With DFT-PBEsol, we obtain for CaAlSi (space group I41md) (remark: without LO-TO splitting) a top zone-centre optical mode of 437 cm⁻¹. Calculations on CaLa2O2 (space group I4/mmm) with DFT (LDA) (remark: without LO-TO splitting) yield a top zone-centre optical mode of 424 cm⁻¹. With Stillinger-Weber (force field), we obtain for CdHg2S3 (space group Cc) (remark: without LO-TO splitting) a top zone-centre optical mode of 362 cm⁻¹. Calculations on In5P2As3 (space group I-4m2) with DFT-PBEsol (remark: without LO-TO splitting) yield a top zone-centre optical mode of 309 cm⁻¹. Calculations on LaNi4Ge2 (space group I4/mcm) with DFT-PBEsol (remark: without LO-TO splitting) yield a top zone-centre optical mode of 298 cm⁻¹. Calculations on Ti2PdCu2Zn2 (space group R-3m) with PET-OMat-S (machine-learned potential) (remark: without LO-TO splitting) yield a top zone-centre optical mode of 256 cm⁻¹. Calculations on Mg6InGa5 (space group C2/m) with DFT-PBEsol (remark: without LO-TO splitting) yield a top zone-centre optical mode of 257 cm⁻¹. Calculations on Mn2TiS4 (space group C2/m) with SevenNet-l3i5 (machine-learned potential) (remark: without LO-TO splitting) yield a top zone-centre optical mode of 339 cm⁻¹. With MACE-MPA-0 (machine-learned potential), we obtain for KNaCu2Te2 (space group P-3m1) (remark: without LO-TO splitting) a top zone-centre optical mode of 177 cm⁻¹. With MACE-MPA-0 (machine-learned potential), we obtain for YSc2Pd4In (space group R-3m) (remark: without LO-TO splitting) a top zone-centre optical mode of 171 cm⁻¹. With MACE-MPA-0 (machine-learned potential), we obtain for Ti2MoAu (space group P4/mmm) (remark: without LO-TO splitting) a top zone-centre optical mode of 260 cm⁻¹. With EAM (force field), we obtain for WCo5Pt6 (space group Cmmm) (remark: without LO-TO splitting) a top zone-centre optical mode of 233 cm⁻¹. Calculations on CsClF6 (space group R-3m) with DFT-PBEsol (remark: without LO-TO splitting) yield a top zone-centre optical mode of 608 cm⁻¹. Calculations on SrCa2Te3 (space group Immm) with PET-OMat-S+D3(BJ) (machine-learned potential) (remark: without LO-TO splitting) yield a top zone-centre optical mode of 187 cm⁻¹. With EAM (force field), we obtain for TaAu5 (space group P-62m) (remark: without LO-TO splitting) a top zone-centre optical mode of 117 cm⁻¹. Calculations on MgAcReO6 (space group P312) with DFT-PBEsol (remark: without LO-TO splitting) yield a top zone-centre optical mode of 815 cm⁻¹. With MACE-MPA-0 (machine-learned potential), we obtain for RbTlI2 (space group R3m) (remark: without LO-TO splitting) a top zone-centre optical mode of 73 cm⁻¹. Calculations on MgZrRh (space group P4/nmm) with DFT-PBEsol (remark: without LO-TO splitting) yield a top zone-centre optical mode of 301 cm⁻¹. Calculations on TlTaF6 (space group R-3m) with DFT-PBEsol (remark: without LO-TO splitting) yield a top zone-centre optical mode of 676 cm⁻¹. With DFT-PBEsol, we obtain for CaPtPdGa2 (space group P4/nmm) (remark: without LO-TO splitting) a top zone-centre optical mode of 233 cm⁻¹. With PET-OMAD-S (machine-learned potential), we obtain for Cu3BiS4 (space group Pmn21) (remark: without LO-TO splitting) a top zone-centre optical mode of 310 cm⁻¹. With DFT-PBEsol, we obtain for La3NPBi (space group P21/m) (remark: without LO-TO splitting) a top zone-centre optical mode of 512 cm⁻¹. Calculations on Zr2S3Se (space group Pmn2_1) with PET-MAD-S 1.6+D3(BJ) (machine-learned potential) (remark: without LO-TO splitting) yield a top zone-centre optical mode of 338 cm⁻¹. With DFT-PBEsol, we obtain for Ta4Al5 (space group I4/mmm) (remark: without LO-TO splitting) a top zone-centre optical mode of 350 cm⁻¹.